SrBeAsH (11-20) surface (P3m1), thickness t = 9.9 Å; r²SCAN; CBM depth below vacuum: 2.64 eV